{"compound": "gaseous PhSH", "system": "name: benzenethiol", "method": "ωB97X-D3(BJ)", "r(C–S) [Å]": 1.766, "r(S–H) [Å]": 1.340, "shortest distance between two bonded carbon atoms [Å]": 1.394, "longest C–C bond [Å]": 1.401, "r(C–H) [Å]": 1.094}